Computed values

compound  symmetry  functional  frequency of the lowest Γ-point optical mode (negative values denote imaginary frequencies) [1/cm]
Hf₄AuZn intermetallic  Cmmm  r2SCAN  63.33